Relaxed structures from a DFT study of atomic H adsorbed on Al-terminated Al3Ta(110) precovered with 8.6 CH3O per nm²

They can include metastable forms and reference structures, such as a clean host or a free molecule. Learned potentials proposed many of the starting structures, and made any amorphous part.

A slab (Al66C12H37O12Ta18), relaxed in rev-vdW-DF2 with the first 48 atoms held:
145
Lattice="10.8783 0 0 -2.7196 12.8247 0 0 0 25" pbc="T T F"
Al 1.36 2.138 6
Al 4.079 2.138 6
Al 6.799 2.138 6
Al 9.518 2.138 6
Al -1.36 6.412 6
Al 1.36 6.412 6
Al 4.079 6.412 6
Al 6.799 6.412 6
Al -1.36 10.687 6
Al 1.36 10.687 6
Al 4.079 10.687 6
Al 6.799 10.687 6
Al 0 0 7.36
Ta 2.72 0 7.36
Al 5.439 0 7.36
Ta 8.159 0 7.36
Ta 0 4.275 7.36
Al 2.72 4.275 7.36
Ta 5.439 4.275 7.36
Al 8.159 4.275 7.36
Al 0 8.55 7.36
Ta 2.72 8.55 7.36
Al 5.439 8.55 7.36
Ta 8.159 8.55 7.36
Al 1.36 2.138 8.72
Al 4.079 2.138 8.72
Al 6.799 2.138 8.72
Al 9.518 2.138 8.72
Al -1.36 6.412 8.72
Al 1.36 6.412 8.72
Al 4.079 6.412 8.72
Al 6.799 6.412 8.72
Al -1.36 10.687 8.72
Al 1.36 10.687 8.72
Al 4.079 10.687 8.72
Al 6.799 10.687 8.72
Ta 0 0 10.079
Al 2.72 0 10.079
Ta 5.439 0 10.079
Al 8.159 0 10.079
Al 0 4.275 10.079
Ta 2.72 4.275 10.079
Al 5.439 4.275 10.079
Ta 8.159 4.275 10.079
Ta 0 8.55 10.079
Al 2.72 8.55 10.079
Ta 5.439 8.55 10.079
Al 8.159 8.55 10.079
Al 4.078 2.143 11.446
Al 6.803 2.144 11.448
Al 9.522 2.141 11.448
Al -1.36 6.417 11.442
Al 6.795 6.416 11.443
Al 1.359 2.14 11.451
Al 1.36 6.418 11.462
Al 4.079 6.417 11.46
Al -1.353 10.688 11.466
Al 1.361 10.688 11.483
Al 4.077 10.686 11.482
Al 6.791 10.687 11.465
Ta 2.718 0.02 12.709
Ta 8.166 0.02 12.701
Ta -0.001 4.266 12.675
Ta 5.442 4.259 12.679
Ta 8.155 8.558 12.72
Ta 2.715 8.562 12.818
Al 0.003 0.022 12.906
Al 5.439 0.067 12.872
Al 2.721 4.281 12.889
Al 8.159 4.279 12.894
Al -0.027 8.546 12.906
Al 5.455 8.547 12.931
Al 1.356 2.198 14.208
Al 4.076 2.169 14.226
Al 6.805 2.152 14.226
Al 9.518 2.17 14.208
Al -1.342 6.379 14.172
Al 1.388 6.386 14.205
Al 4.083 6.369 14.211
Al 6.805 6.38 14.175
Al -1.322 10.771 14.239
Al 1.375 10.802 14.226
Al 6.797 10.756 14.233
Al 4.118 10.866 14.231
H 2.573 8.706 14.639
O 0.001 1.986 15.491
O 5.438 1.989 15.507
O 8.167 2.294 15.518
O 2.708 2.357 15.509
O 2.735 6.043 15.521
O 8.174 6.167 15.505
O 5.456 6.423 15.529
O 0.016 6.473 15.515
O 0.044 10.457 15.505
O 5.433 10.466 15.509
O 8.174 10.754 15.539
O 2.74 11.158 15.483
H 4.871 4.491 16.095
H 4.501 8.756 16.226
H 0.779 4.67 16.25
H 8.177 8.103 16.258
H -0.823 8.746 16.309
H 6.268 8.714 16.257
H 0.944 8.77 16.312
H 0.885 0.336 16.378
C 5.397 9.356 16.418
H 9.97 0.395 16.456
C 0.013 0.992 16.515
H -0.956 4.912 16.506
C 5.472 5.331 16.472
C 0.014 5.417 16.497
C 0.05 9.386 16.46
H 4.564 0.467 16.616
H 8.195 4.102 16.556
H 6.496 4.971 16.603
C 8.167 7.063 16.622
H 6.352 0.559 16.703
C 5.425 1.148 16.663
C 8.198 3.02 16.75
C 2.736 6.616 16.831
C 2.671 2.771 16.873
C 2.745 10.857 16.873
H 3.642 7.213 16.995
H 1.862 7.264 16.974
H 2.745 9.77 17.048
C 8.156 10.796 16.966
H 1.692 3.211 17.107
H 3.452 3.517 17.076
H 7.265 6.904 17.229
H 9.053 6.892 17.25
H 9.108 2.756 17.309
H -1.832 11.32 17.343
H 1.85 11.288 17.348
H 3.641 11.291 17.341
H 7.253 11.315 17.318
H 7.32 2.758 17.357
H 5.082 5.678 17.441
H 8.153 9.777 17.382
H 0.075 1.474 17.506
H 2.826 1.9 17.531
H 0.216 5.845 17.492
H 5.389 9.726 17.457
H 0.044 9.799 17.482
H 5.345 1.772 17.57
H 2.701 5.811 17.585

A slab (Al66C12H37O12Ta18), relaxed in rev-vdW-DF2 with the first 48 atoms held:
145
Lattice="10.8783 0 0 -2.7196 12.8247 0 0 0 25" pbc="T T F"
Al 1.36 2.138 6
Al 4.079 2.138 6
Al 6.799 2.138 6
Al 9.518 2.138 6
Al -1.36 6.412 6
Al 1.36 6.412 6
Al 4.079 6.412 6
Al 6.799 6.412 6
Al -1.36 10.687 6
Al 1.36 10.687 6
Al 4.079 10.687 6
Al 6.799 10.687 6
Al 0 0 7.36
Ta 2.72 0 7.36
Al 5.439 0 7.36
Ta 8.159 0 7.36
Ta 0 4.275 7.36
Al 2.72 4.275 7.36
Ta 5.439 4.275 7.36
Al 8.159 4.275 7.36
Al 0 8.55 7.36
Ta 2.72 8.55 7.36
Al 5.439 8.55 7.36
Ta 8.159 8.55 7.36
Al 1.36 2.138 8.72
Al 4.079 2.138 8.72
Al 6.799 2.138 8.72
Al 9.518 2.138 8.72
Al -1.36 6.412 8.72
Al 1.36 6.412 8.72
Al 4.079 6.412 8.72
Al 6.799 6.412 8.72
Al -1.36 10.687 8.72
Al 1.36 10.687 8.72
Al 4.079 10.687 8.72
Al 6.799 10.687 8.72
Ta 0 0 10.079
Al 2.72 0 10.079
Ta 5.439 0 10.079
Al 8.159 0 10.079
Al 0 4.275 10.079
Ta 2.72 4.275 10.079
Al 5.439 4.275 10.079
Ta 8.159 4.275 10.079
Ta 0 8.55 10.079
Al 2.72 8.55 10.079
Ta 5.439 8.55 10.079
Al 8.159 8.55 10.079
Al 6.798 2.141 11.444
Al 9.524 2.135 11.447
Al 1.359 6.419 11.447
Al 6.795 6.42 11.449
Al 1.36 2.137 11.454
Al 4.076 2.139 11.459
Al -1.362 6.419 11.451
Al 4.076 6.421 11.451
Al -1.355 10.686 11.469
Al 1.355 10.687 11.488
Al 4.08 10.681 11.46
Al 6.799 10.684 11.467
Ta 8.162 0.005 12.715
Ta -0.005 4.269 12.674
Ta 5.434 4.271 12.675
Ta 2.715 8.559 12.716
Ta 8.15 8.558 12.71
Ta 2.729 0.011 12.782
Al 5.475 0.012 12.854
Al 2.716 4.319 12.888
Al 8.153 4.31 12.892
Al -0.002 8.52 12.934
Al 5.432 8.54 12.943
Al 8.15 12.818 12.916
Al 1.339 2.205 14.193
Al 4.046 2.182 14.19
Al 6.778 2.183 14.181
Al 9.502 2.17 14.185
Al 1.339 6.383 14.207
Al 4.07 6.397 14.208
Al 6.779 6.389 14.208
Al 9.503 6.392 14.21
Al -1.431 10.634 14.234
Al 4.034 10.721 14.232
Al 1.298 10.774 14.237
Al 6.75 10.749 14.254
H 0.385 12.683 14.568
O 5.409 1.981 15.449
O -0.016 1.993 15.466
O 8.138 2.303 15.471
O 2.695 2.37 15.479
O 2.704 6.198 15.544
O 8.138 6.194 15.547
O -0.053 10.443 15.494
O 5.386 10.512 15.527
O 2.657 10.928 15.528
O -0.02 6.422 15.561
O 5.423 6.434 15.564
O 8.118 10.815 15.569
H 5.396 4.37 15.941
H -0.015 4.363 15.966
H 2.705 8.18 16.145
H 8.113 8.179 16.143
H 0.836 8.748 16.299
H 0.896 0.416 16.45
H 2.696 4.23 16.43
H 8.151 4.175 16.403
H -0.922 8.773 16.368
H 4.531 8.827 16.399
H 6.292 8.865 16.419
H 9.976 0.423 16.481
H 6.302 0.466 16.539
C 0 1.047 16.535
C -0.025 5.329 16.498
C 5.421 5.328 16.488
C -0.03 9.392 16.466
C 5.396 9.481 16.529
H 4.503 0.491 16.564
C 5.412 1.107 16.577
C 2.705 7.171 16.592
C 8.123 7.171 16.593
C 8.15 3.108 16.662
C 2.691 3.16 16.674
C 2.643 10.895 16.954
C 8.148 10.859 16.994
H -0.925 5.378 17.125
H 0.862 5.387 17.144
H 4.541 5.388 17.142
H 6.327 5.357 17.108
H 9.05 2.871 17.248
H 7.227 7.049 17.217
H 1.811 7.058 17.222
H 3.602 7.057 17.218
H 9.017 7.067 17.224
H 1.792 2.921 17.261
H 3.58 2.915 17.273
H 7.261 2.877 17.265
H 2.646 9.858 17.324
H -1.821 11.371 17.339
H 1.741 11.396 17.334
H 8.144 9.84 17.415
H 3.533 11.405 17.351
H 7.266 11.391 17.377
H 0.019 1.578 17.503
H 5.432 1.702 17.507
H 0.013 9.828 17.478
H 5.377 9.938 17.531

A slab (Al66C12H37O12Ta18), relaxed in rev-vdW-DF2 with the first 48 atoms held:
145
Lattice="10.8783 0 0 -2.7196 12.8247 0 0 0 25" pbc="T T F"
Al 1.36 2.138 6
Al 4.079 2.138 6
Al 6.799 2.138 6
Al 9.518 2.138 6
Al -1.36 6.412 6
Al 1.36 6.412 6
Al 4.079 6.412 6
Al 6.799 6.412 6
Al -1.36 10.687 6
Al 1.36 10.687 6
Al 4.079 10.687 6
Al 6.799 10.687 6
Al 0 0 7.36
Ta 2.72 0 7.36
Al 5.439 0 7.36
Ta 8.159 0 7.36
Ta 0 4.275 7.36
Al 2.72 4.275 7.36
Ta 5.439 4.275 7.36
Al 8.159 4.275 7.36
Al 0 8.55 7.36
Ta 2.72 8.55 7.36
Al 5.439 8.55 7.36
Ta 8.159 8.55 7.36
Al 1.36 2.138 8.72
Al 4.079 2.138 8.72
Al 6.799 2.138 8.72
Al 9.518 2.138 8.72
Al -1.36 6.412 8.72
Al 1.36 6.412 8.72
Al 4.079 6.412 8.72
Al 6.799 6.412 8.72
Al -1.36 10.687 8.72
Al 1.36 10.687 8.72
Al 4.079 10.687 8.72
Al 6.799 10.687 8.72
Ta 0 0 10.079
Al 2.72 0 10.079
Ta 5.439 0 10.079
Al 8.159 0 10.079
Al 0 4.275 10.079
Ta 2.72 4.275 10.079
Al 5.439 4.275 10.079
Ta 8.159 4.275 10.079
Ta 0 8.55 10.079
Al 2.72 8.55 10.079
Ta 5.439 8.55 10.079
Al 8.159 8.55 10.079
Al 1.357 2.14 11.449
Al 4.077 2.142 11.445
Al 6.801 2.143 11.449
Al 9.52 2.139 11.45
Al -1.358 6.418 11.442
Al 6.796 6.415 11.44
Al 1.361 6.418 11.461
Al 4.079 6.416 11.461
Al -1.352 10.688 11.467
Al 1.362 10.688 11.484
Al 4.077 10.688 11.483
Al 6.791 10.689 11.468
Ta 2.715 0.022 12.709
Ta 8.161 0.022 12.71
Ta -0.001 4.265 12.67
Ta 5.44 4.257 12.675
Ta 8.158 8.556 12.72
Ta 2.721 8.559 12.822
Al -0.002 0.027 12.908
Al 5.439 0.073 12.878
Al 2.72 4.278 12.884
Al 8.157 4.282 12.886
Al -0.02 8.544 12.922
Al 5.46 8.543 12.917
Al 1.359 2.195 14.207
Al 4.077 2.174 14.229
Al 6.798 2.179 14.235
Al 9.524 2.197 14.213
Al 1.365 6.364 14.21
Al 4.062 6.372 14.208
Al 6.797 6.381 14.169
Al 9.517 6.38 14.172
Al -1.344 10.762 14.237
Al 1.34 10.837 14.23
Al 4.085 10.826 14.228
Al 6.773 10.764 14.236
H 2.748 8.689 14.647
O 0.005 1.982 15.494
O 5.436 1.991 15.517
O 2.71 2.372 15.511
O 8.17 2.379 15.51
O 2.716 6.022 15.516
O 8.155 6.143 15.501
O -0.01 6.431 15.524
O 5.44 6.417 15.517
O 5.407 10.446 15.506
O 0.02 10.453 15.51
O 8.153 10.757 15.537
O 2.714 11.152 15.484
H 0.618 4.527 16.126
H 4.795 4.516 16.117
H 8.15 8.068 16.283
H -0.834 8.715 16.27
H 0.934 8.741 16.252
H 4.492 8.739 16.254
H 6.26 8.706 16.261
H 0.917 0.356 16.398
H 10.003 0.351 16.418
C 5.478 5.312 16.444
C 5.388 9.345 16.427
C 0.041 9.351 16.431
C 0.02 0.982 16.513
H 6.491 4.891 16.472
H 9.811 4.927 16.504
C -0.05 5.333 16.459
H 4.525 0.5 16.639
H 6.314 0.487 16.647
C 8.151 7.022 16.63
C 5.425 1.132 16.659
C 2.719 6.559 16.841
C 2.682 2.748 16.885
C 8.209 2.664 16.904
C 2.716 10.841 16.872
H 1.834 7.188 17.009
H 3.616 7.168 17.013
H 2.713 9.752 17.038
C 8.152 10.785 16.964
H 1.756 3.294 17.113
H 3.541 3.389 17.129
H 9.142 3.185 17.158
H 7.356 3.294 17.194
H 7.255 6.847 17.244
H 9.043 6.851 17.248
H -1.831 11.306 17.335
H 1.822 11.272 17.348
H 3.613 11.267 17.345
H 7.253 11.3 17.334
H 5.198 5.669 17.448
H 8.154 9.761 17.371
H 0.03 1.46 17.507
H 8.165 1.725 17.483
H 2.722 1.846 17.521
H 0.25 5.691 17.456
H 0.046 9.732 17.465
H 5.391 9.726 17.461
H 5.425 1.742 17.578
H 2.708 5.734 17.573

A slab (Al66C12H37O12Ta18), relaxed in rev-vdW-DF2 with the first 48 atoms held:
145
Lattice="10.8783 0 0 -2.7196 12.8247 0 0 0 25" pbc="T T F"
Al 1.36 2.138 6
Al 4.079 2.138 6
Al 6.799 2.138 6
Al 9.518 2.138 6
Al -1.36 6.412 6
Al 1.36 6.412 6
Al 4.079 6.412 6
Al 6.799 6.412 6
Al -1.36 10.687 6
Al 1.36 10.687 6
Al 4.079 10.687 6
Al 6.799 10.687 6
Al 0 0 7.36
Ta 2.72 0 7.36
Al 5.439 0 7.36
Ta 8.159 0 7.36
Ta 0 4.275 7.36
Al 2.72 4.275 7.36
Ta 5.439 4.275 7.36
Al 8.159 4.275 7.36
Al 0 8.55 7.36
Ta 2.72 8.55 7.36
Al 5.439 8.55 7.36
Ta 8.159 8.55 7.36
Al 1.36 2.138 8.72
Al 4.079 2.138 8.72
Al 6.799 2.138 8.72
Al 9.518 2.138 8.72
Al -1.36 6.412 8.72
Al 1.36 6.412 8.72
Al 4.079 6.412 8.72
Al 6.799 6.412 8.72
Al -1.36 10.687 8.72
Al 1.36 10.687 8.72
Al 4.079 10.687 8.72
Al 6.799 10.687 8.72
Ta 0 0 10.079
Al 2.72 0 10.079
Ta 5.439 0 10.079
Al 8.159 0 10.079
Al 0 4.275 10.079
Ta 2.72 4.275 10.079
Al 5.439 4.275 10.079
Ta 8.159 4.275 10.079
Ta 0 8.55 10.079
Al 2.72 8.55 10.079
Ta 5.439 8.55 10.079
Al 8.159 8.55 10.079
Al 4.083 2.138 11.442
Al 6.804 2.146 11.448
Al -1.368 10.696 11.448
Al 1.361 10.694 11.445
Al 4.077 10.689 11.447
Al 6.792 10.694 11.447
Al 1.359 2.137 11.461
Al 9.521 2.143 11.461
Al -1.357 6.409 11.498
Al 1.359 6.404 11.488
Al 4.072 6.408 11.465
Al 6.809 6.409 11.462
Ta 5.448 4.285 12.721
Ta 2.712 8.56 12.703
Ta 8.14 8.572 12.693
Ta -0.003 12.811 12.681
Ta 5.436 12.819 12.677
Ta 0.019 4.288 12.795
Al 5.437 0.008 12.894
Al 10.874 0.016 12.906
Al 2.76 4.237 12.9
Al -0.002 8.61 12.856
Al 5.426 8.554 12.898
Al 8.156 4.275 12.957
Al 1.346 2.087 14.224
Al 4.053 2.083 14.188
Al 6.805 2.098 14.189
Al 9.515 2.107 14.229
Al 1.287 6.485 14.228
Al 4.005 6.503 14.238
Al 6.759 6.46 14.238
Al -1.386 10.686 14.217
Al 1.356 10.689 14.211
Al 4.059 10.698 14.192
Al 6.793 10.701 14.194
Al 9.412 6.702 14.268
H 0.386 4.699 14.545
O 5.426 1.938 15.51
O 2.633 6.175 15.49
O 8.122 6.232 15.534
O 5.382 6.489 15.547
O -0.059 6.937 15.489
O -0.014 10.54 15.487
O 5.424 10.522 15.464
O 2.714 10.866 15.498
O 8.135 10.855 15.505
O -0.012 1.893 15.575
O 2.708 2.139 15.562
O 8.144 2.143 15.563
H 2.843 0.076 15.931
H 8.047 0.08 15.933
H 5.429 3.929 16.089
H 9.04 4.503 16.24
H 0.002 3.824 16.326
H 1.853 4.434 16.327
H 7.283 4.527 16.373
H 3.606 4.589 16.41
H 8.129 12.733 16.42
H 2.717 12.757 16.391
C 2.74 1.026 16.481
C 8.112 1.033 16.483
C 5.423 2.925 16.547
C 2.669 5.142 16.489
C 8.181 5.141 16.466
H 4.523 8.95 16.463
H 6.323 8.955 16.474
C 5.42 9.58 16.535
C -0.014 2.787 16.691
H 0.89 9.142 16.722
H -0.909 9.151 16.738
C -0.007 9.776 16.692
C 2.746 11.695 16.67
C 8.1 11.668 16.687
C -0.037 6.685 16.891
C 5.409 6.551 16.974
H 1.811 0.993 17.062
H 9.023 1.023 17.093
H 7.242 1.125 17.147
H -0.022 5.607 17.11
H 3.588 1.139 17.17
H 4.523 2.819 17.169
H 6.313 2.813 17.181
H 3.669 11.489 17.232
H 7.175 11.456 17.244
H 0.872 2.621 17.32
H 9.959 2.644 17.299
H 0.861 7.141 17.332
H 6.313 7.077 17.314
H -1.918 11.423 17.325
H 1.884 11.459 17.308
H 5.419 5.537 17.404
H -0.93 7.124 17.36
H 4.519 7.076 17.35
H 8.258 5.535 17.493
H 2.585 5.593 17.491
H 5.413 10.112 17.502
H 0.003 10.457 17.56

A slab (Al66C12H37O12Ta18), relaxed in rev-vdW-DF2 with the first 48 atoms held:
145
Lattice="10.8783 0 0 -2.7196 12.8247 0 0 0 25" pbc="T T F"
Al 1.36 2.138 6
Al 4.079 2.138 6
Al 6.799 2.138 6
Al 9.518 2.138 6
Al -1.36 6.412 6
Al 1.36 6.412 6
Al 4.079 6.412 6
Al 6.799 6.412 6
Al -1.36 10.687 6
Al 1.36 10.687 6
Al 4.079 10.687 6
Al 6.799 10.687 6
Al 0 0 7.36
Ta 2.72 0 7.36
Al 5.439 0 7.36
Ta 8.159 0 7.36
Ta 0 4.275 7.36
Al 2.72 4.275 7.36
Ta 5.439 4.275 7.36
Al 8.159 4.275 7.36
Al 0 8.55 7.36
Ta 2.72 8.55 7.36
Al 5.439 8.55 7.36
Ta 8.159 8.55 7.36
Al 1.36 2.138 8.72
Al 4.079 2.138 8.72
Al 6.799 2.138 8.72
Al 9.518 2.138 8.72
Al -1.36 6.412 8.72
Al 1.36 6.412 8.72
Al 4.079 6.412 8.72
Al 6.799 6.412 8.72
Al -1.36 10.687 8.72
Al 1.36 10.687 8.72
Al 4.079 10.687 8.72
Al 6.799 10.687 8.72
Ta 0 0 10.079
Al 2.72 0 10.079
Ta 5.439 0 10.079
Al 8.159 0 10.079
Al 0 4.275 10.079
Ta 2.72 4.275 10.079
Al 5.439 4.275 10.079
Ta 8.159 4.275 10.079
Ta 0 8.55 10.079
Al 2.72 8.55 10.079
Ta 5.439 8.55 10.079
Al 8.159 8.55 10.079
Al 6.803 2.143 11.445
Al 9.52 2.135 11.448
Al 4.077 10.689 11.443
Al 6.805 10.692 11.445
Al 1.359 2.144 11.462
Al 4.077 2.149 11.465
Al 1.363 6.412 11.466
Al 4.071 6.414 11.47
Al 6.796 6.412 11.462
Al 9.513 6.412 11.462
Al -1.357 10.693 11.457
Al 1.358 10.696 11.477
Ta -0.005 4.28 12.713
Ta 5.434 4.29 12.715
Ta 2.714 8.567 12.713
Ta 8.148 8.559 12.7
Ta 5.446 12.796 12.689
Ta 2.726 0.002 12.753
Al 5.48 0.051 12.849
Al 10.866 0.029 12.922
Al 2.716 4.291 12.934
Al 8.153 4.297 12.913
Al -0.002 8.542 12.893
Al 5.429 8.568 12.891
Al 4.035 2.149 14.23
Al 1.333 2.178 14.24
Al 6.717 2.216 14.171
Al 9.536 2.193 14.177
Al 1.365 6.473 14.245
Al 4.064 6.498 14.246
Al 6.802 6.499 14.232
Al 9.497 6.481 14.231
Al -1.436 10.613 14.197
Al 4.024 10.697 14.209
Al 6.757 10.695 14.212
Al 1.299 10.76 14.206
H 0.427 12.619 14.509
O 8.118 2.07 15.433
O 5.406 1.835 15.517
O 2.719 6.216 15.539
O 8.147 6.173 15.515
O -0.015 6.537 15.536
O 5.442 6.66 15.531
O -0.057 10.455 15.465
O 5.384 10.528 15.495
O 8.118 10.818 15.515
O 2.652 11.035 15.468
O -0.043 1.87 15.551
O 2.687 2.266 15.579
H 8.942 0.279 16.126
H 7.176 0.367 16.181
H 7.26 4.423 16.188
H 9.035 4.426 16.19
C 8.097 0.941 16.333
H 1.867 4.494 16.326
H 3.635 4.522 16.315
C 8.146 5.039 16.388
H 0.821 8.808 16.362
H -0.971 8.867 16.431
H 1.841 0.59 16.503
C 2.741 5.137 16.481
H 4.536 8.924 16.505
C -0.051 9.466 16.49
H 8.158 12.64 16.518
H 3.604 0.674 16.572
C 2.688 1.274 16.619
H 6.323 9.041 16.598
C 5.386 9.616 16.597
C 8.17 11.564 16.734
C 5.467 2.344 16.854
C -0.103 2.417 16.87
C 5.477 6.522 16.946
C 2.597 11.235 16.875
H 6.407 2.888 17.016
H 0.672 3.182 17.016
C -0.034 6.456 16.957
H 9.792 2.87 17.055
H 4.628 3.023 17.055
H 1.659 11.742 17.145
H 5.487 5.459 17.236
H 3.446 11.849 17.209
H -0.033 5.404 17.284
H 6.383 7.004 17.345
H -1.786 11.312 17.279
H 8.147 1.304 17.373
H 8.145 5.372 17.439
H -0.939 6.943 17.35
H 0.852 6.954 17.377
H 4.591 6.997 17.393
H 2.637 10.266 17.402
H 7.304 11.307 17.362
H 2.741 5.536 17.508
H 0.003 9.957 17.477
H 5.298 10.179 17.542
H 5.423 1.51 17.573
H 0.052 1.619 17.616
H 2.631 1.778 17.599

A slab (Al66C12H36O12Ta18), relaxed in rev-vdW-DF2 with the first 48 atoms held:
144
Lattice="10.8783 0 0 -2.7196 12.8247 0 0 0 25" pbc="T T F"
Al 1.36 2.138 6
Al 4.079 2.138 6
Al 6.799 2.138 6
Al 9.518 2.138 6
Al -1.36 6.412 6
Al 1.36 6.412 6
Al 4.079 6.412 6
Al 6.799 6.412 6
Al -1.36 10.687 6
Al 1.36 10.687 6
Al 4.079 10.687 6
Al 6.799 10.687 6
Al 0 0 7.36
Ta 2.72 0 7.36
Al 5.439 0 7.36
Ta 8.159 0 7.36
Ta 0 4.275 7.36
Al 2.72 4.275 7.36
Ta 5.439 4.275 7.36
Al 8.159 4.275 7.36
Al 0 8.55 7.36
Ta 2.72 8.55 7.36
Al 5.439 8.55 7.36
Ta 8.159 8.55 7.36
Al 1.36 2.138 8.72
Al 4.079 2.138 8.72
Al 6.799 2.138 8.72
Al 9.518 2.138 8.72
Al -1.36 6.412 8.72
Al 1.36 6.412 8.72
Al 4.079 6.412 8.72
Al 6.799 6.412 8.72
Al -1.36 10.687 8.72
Al 1.36 10.687 8.72
Al 4.079 10.687 8.72
Al 6.799 10.687 8.72
Ta 0 0 10.079
Al 2.72 0 10.079
Ta 5.439 0 10.079
Al 8.159 0 10.079
Al 0 4.275 10.079
Ta 2.72 4.275 10.079
Al 5.439 4.275 10.079
Ta 8.159 4.275 10.079
Ta 0 8.55 10.079
Al 2.72 8.55 10.079
Ta 5.439 8.55 10.079
Al 8.159 8.55 10.079
Al 4.079 2.146 11.45
Al 9.518 2.146 11.45
Al -1.36 10.689 11.449
Al 1.359 10.689 11.45
Al 4.079 10.689 11.448
Al 6.799 10.689 11.449
Al 1.36 2.146 11.45
Al 6.799 2.146 11.45
Al 1.364 6.408 11.467
Al 4.074 6.409 11.468
Al 6.803 6.408 11.467
Al 9.513 6.409 11.468
Ta -0.001 4.286 12.715
Ta 5.438 4.287 12.715
Ta 2.719 8.56 12.705
Ta 8.158 8.56 12.705
Ta 0 12.821 12.678
Ta 5.438 12.821 12.678
Al -0.001 0.03 12.897
Al 5.438 0.029 12.896
Al 2.719 4.274 12.944
Al 8.158 4.274 12.944
Al -0.001 8.553 12.903
Al 5.438 8.553 12.902
Al 1.36 2.123 14.206
Al 4.073 2.119 14.205
Al 6.799 2.121 14.204
Al 9.513 2.121 14.205
Al -1.369 6.483 14.247
Al 1.367 6.484 14.249
Al 4.071 6.483 14.248
Al 6.805 6.485 14.249
Al -1.368 10.707 14.193
Al 1.366 10.708 14.193
Al 4.07 10.708 14.192
Al 6.806 10.708 14.192
O -0.004 1.934 15.543
O 5.436 1.931 15.541
O 2.718 6.235 15.531
O 8.157 6.237 15.53
O -0.001 10.549 15.466
O 5.438 10.549 15.464
O 2.719 10.867 15.487
O 8.157 10.867 15.487
O 2.716 2.161 15.557
O 8.155 2.159 15.556
O -0.001 6.539 15.557
O 5.438 6.539 15.559
H 2.735 0.1 15.957
H 8.172 0.098 15.953
H -0.004 3.922 16.134
H 5.436 3.918 16.132
H 9.025 4.545 16.371
H 1.842 4.55 16.377
H 3.603 4.559 16.386
H 7.264 4.565 16.384
H 2.692 12.746 16.406
H 8.135 12.746 16.404
C 2.714 1.064 16.492
C 8.155 1.061 16.49
C 2.719 5.186 16.513
C 8.153 5.187 16.511
H -0.903 9.005 16.509
H 0.897 9.004 16.511
H 4.538 9 16.502
H 6.338 9.003 16.507
C -0.005 2.915 16.586
C 5.438 2.911 16.584
C -0.003 9.633 16.56
C 5.437 9.631 16.557
C 2.719 11.681 16.671
C 8.157 11.681 16.67
C -0.003 6.595 16.982
C 5.437 6.597 16.984
H 1.808 1.104 17.112
H 3.595 1.128 17.145
H 7.252 1.102 17.113
H 9.039 1.123 17.139
H 0.89 2.803 17.215
H 4.544 2.799 17.214
H 6.335 2.799 17.21
H 9.978 2.804 17.213
H -0.899 7.121 17.34
H 0.893 7.119 17.342
H 4.541 7.123 17.343
H 6.334 7.121 17.343
H 1.84 11.43 17.282
H 7.273 11.435 17.278
H -1.816 11.467 17.256
H 3.628 11.471 17.253
H -0.005 5.579 17.409
H 5.435 5.582 17.412
H 2.712 5.625 17.523
H 8.164 5.624 17.522
H -0.004 10.191 17.513
H 5.434 10.186 17.511
